First-principles data

## ordered Ta0.75Nb0.25Ru [#44]
LDA results
remark: doubtful: it includes the strain energy of another functional's geometry
formation energy: -0.26 eV per atom

## Ru3Ni [#25]
r²SCAN results
density of states within about 0.2 eV of the Fermi level: 0.974 states/eV per atom
mean Fermi velocity: 3.672 10⁵ m/s
Drude plasma energy (mean over directions): 5.985 eV
resistivity times mean free path, ρλ (mean over directions): 6.380 10⁻¹⁶ Ω m²

## TiCoAgCu [#216]
MS-PBEl results
net magnetic moment: 0.28 μB per atom

## Ti4TaCu3 [P4/mmm]
LDA results
remark: doubtful: it includes the strain energy of another functional's geometry
formation energy: -0.03 eV per atom

## ordered Ga2S2Te0.5Se0.5 [#44]
PET-OMAD-S (machine-learned potential) results
volume: 24.8 Å³ per atom

## aluminum monotelluride [#166]
r2SCAN+D4 results
volume: 31.6 Å³ per atom

## Ta3Pd2 [#139], +2% (001) biaxial strain
r2SCAN+SOC results
remark: doubtful
energy relative to the unstrained cell: 11.09 meV/atom

## Bi4O4TeS [#65]
MACE-MPA-0 (machine-learned potential) results
remark: doubtful: the cell and its end members may not have kept one structure
energy of mixing from Bi2O2Te and Bi2O2S in the I4/mmm structure: 23.92 meV/atom

## PNO2F6 [C2/m]
HISS results
theoretical smallest direct gap: 6.913 eV

## AlGeTe3 [#162]
LDA results
lowest optical phonon at the zone centre (negative if imaginary): 51.77 cm⁻¹

## BeHgCdO3 [#44]
PBEsol results
lowest optical phonon at the zone centre (negative if imaginary): -49.44 cm⁻¹

## NaMgBN2 [#119], [001] axis strained uniaxially by -2.25%
PBEsol results
remark: without LO-TO splitting
highest zone-center phonon frequency: 1690 cm⁻¹

## La6MnZnN2 [#139]
PBEsol+SOC results
net magnetic moment: 0.34 μB per atom

## Ag4BC [P4/mmm]
PET-OMAD-S (machine-learned potential) results
remark: doubtful: the cell and its end members may not have kept one structure
energy of mixing from Ag2B and Ag2C in the Fm-3m structure: -10.39 meV/atom

## rutile germanium dioxide [#136], [110] axis strained uniaxially by +1%
LDA results
energy relative to the unstrained cell: 1.264 meV/atom
uniaxial stress, positive in tension: 4.370 GPa

## zinc-blende aluminum phosphide [#216], [110] axis strained uniaxially by +1%
PBEsol+D3 results
energy relative to the unstrained cell: 0.734 meV/atom
uniaxial stress, positive in tension: 1.193 GPa

## Cu2SiS3 [#44]
PBEsol results
volume: 17.1 Å³ per atom

## tetra-auricupride (AuCu)
rVV10+SOC results
lowest optical phonon at the zone centre (negative if imaginary): 136.8 cm⁻¹

## ordered Sc0.5Al0.5N [#123], at a pressure of 4.5 GPa
HSE06 results
lattice constant a: 3.025 Å
lattice constant c: 4.286 Å
density: 4.232 g/cm³
mean distance to the nearest neighbour: 2.139 Å
shortest distance from Sc to its first shell of neighbours: 2.139 Å
longest distance from Sc to its first shell of neighbours: 2.143 Å

## SrCaMgPAs [#36]
PET-OMat-S (machine-learned potential) results
volume: 26.3 Å³ per atom

## ordered Mg0.625Cd0.125Zn0.25O [#123], at a pressure of 10 GPa
r²SCAN results
volume: 9.5 Å³ per atom

## Cs2ThAu2Se4 [#12]
HSE06 results
theoretical smallest direct gap: 2.127 eV

## CaAu2Ge2 [#139], at the lattice parameters of CaPd2Ge2
PBEsol results
resistivity from phonons at 300 K (in the basal plane): 19.76 μΩ cm
resistivity from phonons at 300 K (along c): 10.76 μΩ cm
electron-phonon coupling constant λ: 0.448
electrons' mean free path at 300 K: 9.488 nm

## Ta2Co2Ir3Rh [#69]
HSE12 results
theoretical band gap: 0.00 eV